Calculated properties

DFT (r2SCAN) run on trigonal Hf3TaAl2C2 [P3m1], neutral point defect V_Hf (site 1 of 3), 32-site supercell, all Δμ = 0 relative to the elemental phases finished: formation energy = 4.6 eV